Computed values

InGa2B2P5 (R3m) by MACE-MPA-0 (machine-learned potential) => heat of formation -0.04 eV atom⁻¹
PbCdTeSe (P4/mmm) by MS-B86bl (remark: doubtful: it includes the strain energy of another functional's geometry) => heat of formation -0.30 eV atom⁻¹